{"compound": "Ag2CO3", "space_group": "P21/m", "method": "BEEF-vdW", "ΔHf [eV/atom]": -0.8, "measured": "formation enthalpy -505.8 kJ/mol (298 K)"}